First-principles data

We ran PBEsol on Ba2SiGeO6 (P21) and found that its lowest q = 0 optical phonon frequency ν_opt (minus sign if imaginary) is 35.42 cm⁻¹, its ⟨ε∞⟩ is 3.200 and its long-wavelength index of refraction (isotropic average) is 1.789.
When TaVGa2 (Amm2) (biaxial ε∥ = +0.8%, (001) plane) is calculated with HSE06, the volume is 15.5 Å3/atom.